Simulation summary

formula  space group  case  method  remark  result
HfN  Fm-3m  vacancy-assisted yttrium migration, on the Hf sublattice, in a pair with one Hf vacancy  PBEsol on r2SCAN geometries  not checked against measurements; activation energies built on it missed their lab check  activation energy for migration in three dimensions 4.83 eV; highest transition-state energy among the impurity hops, referenced to the ground-state impurity–vacancy complex 4.41 eV
TaN  P-6m2  vacancy-assisted osmium migration, on the Ta sublattice, in a pair with one Ta vacancy  r²SCAN  not checked against measurements; activation energies built on it missed their lab check  in-plane migration barrier, (001) plane 4.11 eV; upper-bound activation energy for migration in three dimensions 5.06 eV; highest transition-state energy among the impurity hops, referenced to the ground-state impurity–vacancy complex 3.71 eV
diffusion of the Rh self-interstitial along the coincidence interface of RhAl(110) with O-terminated α-quartz SiO2(0001)  -  commensurate 10:6 interface supercell, rotated 0°, SiO2 strained 0.9%/-1.1%  RPBE  the same calculation in r2SCAN missed its lab check; an idealized interface; metastable, as the host can rebuild around the defect; not relaxed in its magnetic state  migration energy along [1-10] 2.40 eV; lowest-direction migration energy relative to bulk 1.92 eV; migration barrier in the easiest direction minus the bulk's, plus the segregation energy -3.29 eV
NbN  P-6m2  vacancy-assisted platinum migration, on the N sublattice, in a pair with one N vacancy  r²SCAN  not checked against measurements; activation energies built on it missed their lab check  in-plane migration barrier, (001) plane 3.77 eV; upper-bound activation energy for migration in three dimensions 4.25 eV; highest transition-state energy among the impurity hops, referenced to the ground-state impurity–vacancy complex 1.11 eV
HfC  Fm-3m  vacancy-assisted antimony migration, on the C sublattice, in a pair with one C vacancy  optB86b-vdW on r2SCAN geometries  not checked against measurements; activation energies built on it missed their lab check  activation energy for migration in three dimensions 3.90 eV; highest transition-state energy among the impurity hops, referenced to the ground-state impurity–vacancy complex 3.35 eV
diffusion of the pair of substitutional Sb and a vacancy on Si sites along the (011) twin boundary in MnP-type NiSi  -  -  RPBE  not checked against measurements  migration energy along [100] 1.46 eV; migration energy along [01-1] 1.46 eV; lowest-direction migration energy relative to bulk 0.08 eV; migration barrier in the easiest direction minus the bulk's, plus the segregation energy -0.16 eV
ZrB2  P6/mmm  vacancy-assisted antimony migration, on the Zr sublattice, in a pair with one Zr vacancy  RPBE on r2SCAN geometries  not checked against measurements; an upper bound; activation energies built on it missed their lab check  in-plane migration barrier, (001) plane 4.80 eV; upper-bound activation energy for migration in three dimensions 8.12 eV; highest transition-state energy among the impurity hops, referenced to the ground-state impurity–vacancy complex 0.88 eV
V2AlC  P6_3/mmc  vacancy-assisted lithium migration, on the Al sublattice, in a pair with one Al vacancy  RPBE on r2SCAN geometries  not checked against measurements; activation energies built on it missed their lab check  in-plane migration barrier, (001) plane 0.79 eV; highest transition-state energy among the impurity hops, referenced to the ground-state impurity–vacancy complex 0.77 eV
MoN  Pnma  migration of the indium interstitial, axes b < c < a  r²SCAN  not checked against measurements; the perfect host can distort, which makes this less sure  migration energy along [010] 3.13 eV; upper-bound activation energy for migration in three dimensions 3.43 eV; dissolution energy of In at the rate-limiting saddle point (reference: bulk indium) 13.93 eV; E_int − E_min, with E_int for the true interstitial and E_min for the lowest-energy form, on a host site 3.02 eV; activation energy for migration as a true interstitial, with no stop on a host atom's site 0.66 eV
MgO  Fm-3m  C migration by the vacancy mechanism, path: the lowest for long-range travel, on O's site, paired with a vacancy of O, charge -2  r²SCAN  not checked against measurements  activation energy for migration 4.70 eV
TiSi  Pnma  Mg migration by the vacancy mechanism, on Si's site, paired with a vacancy of Si, axes b < c < a  r²SCAN  not checked against measurements; an upper bound; activation energies built on it missed their lab check  migration energy along [010] 2.94 eV; upper-bound activation energy for migration in three dimensions 3.13 eV; highest transition-state energy among the impurity hops, referenced to the ground-state impurity–vacancy complex 2.24 eV
NbB2  P6/mmm  migration of the silver interstitial  PBEsol on r2SCAN geometries  not checked against measurements  in-plane migration barrier, (001) plane 3.87 eV; upper-bound activation energy for migration in three dimensions 3.89 eV; dissolution energy of Ag at the rate-limiting saddle point (reference: bulk silver) 13.30 eV; E_int − E_min, with E_int for the true interstitial and E_min for the lowest-energy form, on a host site 3.78 eV; activation energy for migration as a true interstitial, with no stop on a host atom's site 0.11 eV
Ir  Fm-3m  vacancy-assisted beryllium migration, on the Ir sublattice, in a pair with one Ir vacancy  RPBE on r2SCAN geometries  not checked against measurements  activation energy for migration in three dimensions 1.63 eV; highest transition-state energy among the impurity hops, referenced to the ground-state impurity–vacancy complex 0.26 eV; Eb(solute–vacancy), with Eb > 0 for attraction -0.08 eV
RhAl  Pm-3m  La migration by the vacancy mechanism, on Rh's site, paired with a vacancy of Rh  optB86b-vdW on r2SCAN geometries  not checked against measurements; an upper bound; activation energies built on it missed their lab check  activation energy for migration in three dimensions 3.21 eV; highest transition-state energy among the impurity hops, referenced to the ground-state impurity–vacancy complex 0.57 eV
Ti2N  P4_2/mnm  vacancy-assisted potassium migration, on the Ti sublattice, in a pair with one Ti vacancy  r²SCAN  not checked against measurements; activation energies built on it missed their lab check  migration energy along [001] 3.04 eV; upper-bound activation energy for migration in three dimensions 3.61 eV; highest transition-state energy among the impurity hops, referenced to the ground-state impurity–vacancy complex 3.04 eV
MoP  P-6m2  vacancy-assisted iridium migration, on the P sublattice, in a pair with one P vacancy  PBEsol on r2SCAN geometries  not checked against measurements; an upper bound; activation energies built on it missed their lab check  in-plane migration barrier, (001) plane 1.92 eV; upper-bound activation energy for migration in three dimensions 3.68 eV; highest transition-state energy among the impurity hops, referenced to the ground-state impurity–vacancy complex 1.32 eV
OsAl  Pm-3m  vacancy-assisted yttrium migration, on the Al sublattice, in a pair with one Al vacancy  r²SCAN  not checked against measurements; an upper bound; activation energies built on it missed their lab check  activation energy for migration in three dimensions 4.49 eV; highest transition-state energy among the impurity hops, referenced to the ground-state impurity–vacancy complex 3.35 eV
ZrSi2  Cmcm  migration of the nickel interstitial, lattice parameters ordered b > a > c  optB86b-vdW on r2SCAN geometries  not checked against measurements  in-plane migration barrier, (010) plane 3.02 eV; upper-bound activation energy for migration in three dimensions 4.21 eV; dissolution energy of Ni at the rate-limiting saddle point (reference: bulk nickel) 2.07 eV
Pd2Si  P-62m  Ni migration by the interstitial mechanism  optB86b-vdW on r2SCAN geometries  not checked against measurements; the whole cell distorts, so it may depend on the cell's size  in-plane migration barrier, (001) plane 1.72 eV; activation energy for migration in three dimensions 2.76 eV; dissolution energy of Ni at the rate-limiting saddle point (reference: bulk nickel) 2.22 eV
Ni3Si  Pm-3m  migration of the cadmium interstitial  optB86b-vdW on r2SCAN geometries  not checked against measurements  activation energy for migration in three dimensions 1.85 eV; dissolution energy of Cd at the rate-limiting saddle point (reference: bulk cadmium) 6.66 eV
diffusion of the N self-interstitial along the Σ5 (210)[001] symmetric tilt grain boundary in rock-salt TiN  -  -  RPBE  not checked against measurements  migration energy along [001] 0.34 eV; migration energy along [1-20] 1.46 eV; lowest-direction migration energy relative to bulk -0.33 eV; migration barrier in the easiest direction minus the bulk's, plus the segregation energy -3.95 eV
diamond-cubic Ge  -  migration of the oxygen interstitial, path: the lowest for long-range travel, charge 0  DD-r2SCAN  -  activation energy for migration 2.10 eV
diffusion of the interstitial F along the (114)[1-10] symmetric tilt grain boundary in C11b WSi2  -  -  r²SCAN  not checked against measurements; some host atoms leave their sites in the lowest form  migration energy along [1-10] 1.79 eV; migration energy along [22-1] 1.80 eV; lowest-direction migration energy relative to bulk 1.47 eV; migration barrier in the easiest direction minus the bulk's, plus the segregation energy -2.01 eV
Ta5N6  P63/mcm  Ge migration by the interstitial mechanism  r²SCAN  not checked against measurements; the ideal crystal is unstable in this method; a lower path may be missing; may be a little too low, as the path may rely on the cell's periodic images  in-plane migration barrier, (001) plane 3.05 eV; upper-bound activation energy for migration in three dimensions 6.72 eV; dissolution energy of Ge at the rate-limiting saddle point (reference: bulk germanium) 7.95 eV
diffusion of the pair of substitutional As and a vacancy on Si sites along the (103)[010] symmetric tilt grain boundary in C11b MoSi2  -  -  PBEsol  not checked against measurements  migration energy along [010] 1.62 eV; migration energy along [-301] 2.15 eV; lowest-direction migration energy relative to bulk 0.71 eV; migration barrier in the easiest direction minus the bulk's, plus the segregation energy -0.64 eV
IrAl  Pm-3m  vacancy-assisted molybdenum migration, on the Ir sublattice, in a pair with one Ir vacancy  PBEsol on r2SCAN geometries  not checked against measurements; a structure wasn't relaxed in its final electronic state; an upper bound; activation energies built on it missed their lab check  activation energy for migration in three dimensions 4.82 eV; highest transition-state energy among the impurity hops, referenced to the ground-state impurity–vacancy complex 4.58 eV
VN  P-6m2  migration of the indium interstitial  optB86b-vdW on r2SCAN geometries  not checked against measurements  in-plane migration barrier, (001) plane 1.94 eV; activation energy for migration in three dimensions 2.70 eV; dissolution energy of In at the rate-limiting saddle point (reference: bulk indium) 17.41 eV
NbSi2  P6222  Zr migration by the vacancy mechanism, on Nb's site, paired with a vacancy of Nb  PBEsol on r2SCAN geometries  not checked against measurements; an upper bound; activation energies built on it missed their lab check  migration energy along [001] 4.92 eV; upper-bound activation energy for migration in three dimensions 5.13 eV; highest transition-state energy among the impurity hops, referenced to the ground-state impurity–vacancy complex 3.98 eV
Ni2Al3  P-3m1  Pd migration by the vacancy mechanism, on Ni's site, paired with a vacancy of Ni  optB86b-vdW on r2SCAN geometries  not checked against measurements; the whole cell distorts, so it may depend on the cell's size; activation energies built on it missed their lab check  in-plane migration barrier, (001) plane 2.41 eV; upper-bound activation energy for migration in three dimensions 2.51 eV; highest transition-state energy among the impurity hops, referenced to the ground-state impurity–vacancy complex 2.41 eV
Ru2Al3  I4/mmm  vacancy-assisted rhodium migration, from substitutional Rh on the Al sublattice plus an Al vacancy, the most stable pair having Rh on an Ru site  RPBE on r2SCAN geometries  not checked against measurements; an upper bound; activation energies built on it missed their lab check  in-plane migration barrier, (001) plane 1.34 eV; upper-bound activation energy for migration in three dimensions 3.29 eV; highest transition-state energy among the impurity hops, referenced to the ground-state impurity–vacancy complex 1.23 eV
TiSi2  Fddd  migration of the rhenium interstitial, c > b > a  optB86b-vdW on r2SCAN geometries  not checked against measurements  migration energy along [1-10] 0.90 eV; activation energy for migration in three dimensions 0.96 eV; dissolution energy of Re at the rate-limiting saddle point (reference: bulk rhenium) 3.80 eV; E_int − E_min, with E_int for the true interstitial and E_min for the lowest-energy form, on a host site 0.21 eV; activation energy for migration as a true interstitial, with no stop on a host atom's site 0.69 eV
IrO2  P4_2/mnm  migration of the rhenium interstitial  r²SCAN  not checked against measurements  migration energy along [001] 0.62 eV; activation energy for migration in three dimensions 1.53 eV; dissolution energy of Re at the rate-limiting saddle point (reference: bulk rhenium) 4.74 eV; E_int − E_min, with E_int for the true interstitial and E_min for the lowest-energy form, on a host site 0.22 eV; activation energy for migration as a true interstitial, with no stop on a host atom's site 0.40 eV